According to r2SCAN, Ca2MgMoO6 (P21/c) has a ρ_calc of 4.28 g/cm³, a decomposition energy (negative if stable) of 0 meV atom⁻¹ and a cohesive energy of 5.75 eV/atom.
According to r2SCAN, Mg2Sm2Zn15 (R-3m) has a formation energy of -0.29 eV/atom.
According to r²SCAN, from the Fermi surface, Al3CuLa (I4mm) has a mean plasma energy ħω_p of 4.31 eV.
According to r2SCAN, AlCuMg2Se4 (I-4) has a formation energy of -1.10 eV/atom.
According to r²SCAN+rVV10, brannerite-type MgV2O6 (C2/m) has an incompressibility of 94 GPa.
According to HSE06, O13Ti8 (P-1) has a computed smallest direct gap of 0.99 eV.
According to r2SCAN, the (310) surface of Sr4CaO5 (I4/m) has a surface energy γ of 0.64 J/m^2.
At the HSE06 level, SeTe2 (P3m1) shows a computed smallest direct gap of 0.83 eV.
According to r2SCAN, Ba4SrZr5O15 (R-3m) has a formation energy of -3.58 eV/atom.
According to r²SCAN, against HSE06's band edges, interstitial Li in LiNb3O8 (P21/c) has an EC − ED of 0.53 eV and a deepest defect level measured from the nearest band edge of 0.53 eV.
At the r²SCAN+rVV10 level, Ce2CuGe3 (P-6m2) shows a ρ_calc of 7.21 g/cm³, a decomposition energy (negative if stable) of 58 meV atom⁻¹, a cohesive energy of 4.85 eV/atom and a DOS at EF of 0.79 per eV per atom.
According to r2SCAN, pyrochlore lanthanum stannate has a shear modulus of elasticity of 86 GPa and an elastic modulus of 220 GPa.
According to r2SCAN, the Ag interstitial (Ag_i) in N6Ta3Y (P2_1/m) (remark: may include the filling of a band, with the framework broken) has a binding energy of an extra silver atom to the host lattice of -4.81 eV.
According to r²SCAN+rVV10, luzonite-type As4Ga3In has a ρ_calc of 5.42 g/cm³, a decomposition energy (negative if stable) of 20 meV atom⁻¹ and a cohesive energy of 3.39 eV/atom.
According to r2SCAN, weberite strontium pyroantimonate has a r2SCAN-calculated ε_inf of 3.71.
At the r2SCAN level, TiVN2 (P4/mmm) shows a shear modulus of elasticity of 197 GPa and an elastic modulus of 479 GPa.
At the r2SCAN level, Cu3IO4 (Fm-3m) shows a ρ_calc of 6.33 g/cm³, a decomposition energy (negative if stable) of 34 meV atom⁻¹ and a cohesive energy of 3.63 eV/atom.
At the r2SCAN level, K4CdAs2 (R-3m) shows a net magnetic moment μ of 0.00 Bohr magnetons per atom.
According to HSE06, CaGa2I6 (R-3) has a computed bandgap energy of 3.08 eV.
At the r2SCAN level, MnAl7W12O48 (P1) shows an incompressibility of 35 GPa.
According to r2SCAN, Al8Be8N24Si7V (P1) has a ρ_calc of 3.31 g/cm³, a decomposition energy (negative if stable) of 57 meV atom⁻¹ and a cohesive energy of 5.81 eV/atom.
According to r²SCAN+rVV10, Bi2CaZn (P4/nmm) has a formation energy of -0.47 eV/atom.
At the r2SCAN level, Sc3ZrN4 (Cmmm) (remark: 100% if the elements aren't told apart) shows a fraction of the Wulff shape covered by the predominant {hkl} family of 67 %.
According to r²SCAN+rVV10, the (001) surface of AgHg2GaTe4 (I-42m) has an E_vac − E_CBM (semilocal DFT) of 4.72 eV and an IE (semilocal DFT) of 4.89 eV.